First-principles data

Compound	Symmetry	Case	Method	Remark	Result
La4Sc(101) surface	I4/mmm	slab thickness = 3.6 Å	PET-OMat-S (machine-learned potential)	-	specific surface energy 0.87 J/m2
CrPdP	-	thin film exposing the (10-10) face, ca. 11 Å thick	r2SCAN meta-GGA	-	work function Φ 4.38 eV
MnFe4Ni(010) surface	Amm2	slab thickness = 8.5 Å	r2SCAN meta-GGA	-	near-Fermi-level density of states (DOS, window half-width ≈ 0.2 eV) 0.697 states/eV per atom; spin polarization ratio near the Fermi energy -58.81 %; largest local magnetic moment (spin contribution) 4.146 μ_B
Nb2MoSi2	P4/mbm	W substituting for Mo, 1 in 6	vdW-DF	doubtful: it includes the strain energy of another functional's geometry	energy of substitution 0.27 eV
Fe8InGaAl6	Fmmm	-	PET-OMat-S (machine-learned potential)	-	speed of sound (shear waves, polycrystal) 3.288 km/s; θD from the mean sound velocity 471.9 K
Ca2Cu4GeAs3	C222	lead atom occupying an arsenic lattice site (4-fold site), sublattice concentration 1/9	DFT-LDA	-	near-Fermi-level density of states (DOS, window half-width ≈ 0.4 eV) 0.274 states/eV per atom
BeGePAs	I212121	neutral beryllium antisite on the arsenic site, pure-element reservoirs, 64-atom supercell	MACE-MPA-0 (machine-learned potential)	-	formation energy E_f 2.16 eV
Zn3Sn2O7	Cmc21	neutral vacancy on the tin sublattice, supercell size: 48 atoms	HISS	-	calculated electronic gap between occupied and empty levels 2.103 eV; total spin moment per cell 4 μ_B; largest local magnetic moment (spin contribution) 0.820 μ_B
Hg6SSe5	P1	Br substituting for Se (site 5 of 5), 1 in 10	DFT-LDA	doubtful: it includes the strain energy of another functional's geometry	energy of substitution 0.05 eV
Mg2Zn3Al2(100) surface	C2/m	slab thickness = 9.1 Å	r2SCAN meta-GGA	-	near-Fermi-level density of states (DOS, window half-width ≈ 0.2 eV) 0.257 states/eV per atom
Ti6Al2N	P-3m1	zinc atom occupying an aluminum lattice site, sublattice concentration 1/6	r2SCAN meta-GGA	-	a 5.770 Å; c-axis length 4.696 Å; ⟨d⟩ from the doped site to its 12 NNs 2.881 Å; per-atom volume change ΔV/V0 -0.413 %
Hf3Zr3IrSb2	P31m	-	r2SCAN meta-GGA	-	a 7.818 Å; c-axis length 3.657 Å
Ca3PbMo2O10	Pmm2	-	r²SCAN+rVV10	-	median energy of optical transitions 7.164 eV
BaCu2Sb2	P4/nmm	(100) surface, 6.9 Å film	DFT-LDA	-	near-Fermi-level density of states (DOS, window half-width ≈ 0.2 eV) 0.466 states/eV per atom
InGaAl3Sb5(010) surface	Cm	slab thickness = 4.4 Å	HSE03	-	calculated E_gap 1.75 eV
TlCu3Se2	-	thin film exposing the (100) face, ca. 14 Å thick	r2SCAN meta-GGA	-	VBM depth below vacuum 3.97 eV
HgSnBi2(11-20) surface	R-3m	slab thickness = 6.6 Å	r2SCAN meta-GGA	doubtful	near-Fermi-level density of states (DOS, window half-width ≈ 0.2 eV) 0.422 states/eV per atom
TiVN	P3m1	-	PET-OMat-S (machine-learned potential)	-	ΔEf -1.15 eV atom⁻¹
HfTa3C2As2(11-20) surface	P3m1	slab thickness = 8.3 Å	HISS	-	work function Φ 4.20 eV
WTe2	P-6m2	-	r2SCAN meta-GGA	doubtful	average electron effective mass 0.45 m_0
In2GaN3	Cc	zinc atom occupying a gallium lattice site, sublattice concentration 1/6	DFT-LDA	-	calculated maximum gap around the Fermi energy 0.313 eV; calculated electronic gap between occupied and empty levels 0.000 eV
Cr4VTe8	P-3m1	cadmium atom occupying a chromium lattice site (8-fold site), sublattice concentration 1/8	HISS	-	near-Fermi-level density of states (DOS, window half-width ≈ 0.4 eV) 0.244 states/eV per atom; spin polarization ratio near the Fermi energy 32.10 %; total spin moment per cell 23.12 μ_B; largest local magnetic moment (spin contribution) 3.579 μ_B
MgV5Ru6(001) surface	Immm	slab thickness = 18.9 Å	r2SCAN meta-GGA	-	average nearest-neighbor distance 2.535 Å; extent of the slab's atomic coordinates along the surface normal 17.12 Å; smallest interatomic separation 2.400 Å
TiCoNi6	P4/mmm	-	BEEF-vdW	-	near-Fermi-level density of states (DOS, window half-width ≈ 0.4 eV) 1.104 states/eV per atom; spin polarization ratio near the Fermi energy -57.23 %; largest local magnetic moment (spin contribution) 1.848 μ_B
Sc5Ru4Ga	P4/mmm	-	r2SCAN meta-GGA	-	near-Fermi-level density of states (DOS, window half-width ≈ 0.2 eV) 0.591 states/eV per atom
CsRbNaAs	P63mc	-	r²SCAN+D3(BJ)	doubtful: it includes the strain energy of another functional's geometry	ΔEf -0.47 eV atom⁻¹
calcium nitride fluoride(001) surface	Fd-3m	slab thickness = 4.9 Å	PET-MAD-S 1.6 (machine-learned potential)	-	specific surface energy 0.70 J/m2
Cu2HgSnTe4	Fmm2	-	GGA-PBEsol	-	volume per atom 29.5 Å³/atom
Cd2SeTe	Pmc21	sulfur atom occupying a selenium lattice site, sublattice concentration 1/8	HSE06 hybrid DFT	-	energy of substitution 0.04 eV
1T-zirconium ditelluride	P-3m1	antimony atom occupying a zirconium lattice site, sublattice concentration 1/9	optB88-vdW	doubtful: it includes the strain energy of another functional's geometry	energy of substitution 3.00 eV
LaRu2SiAs	I4mm	-	GGA-PBEsol	-	volume per atom 17.7 Å³/atom
V8Ga2C3N3	P-3m1	-	PBEsol+DMFT	-	largest lasting magnetic moment of any d shell in the paramagnetic regime 0.396 μ_B; largest instantaneous d-shell moment m_inst 1.835 μ_B